At the PBEsol level, LaCu2BiO2Se2 [P4mm] (+0.5% biaxial strain in the (100) plane) (remark: without LO-TO splitting) shows a highest optical phonon frequency at Γ of 421 1/cm.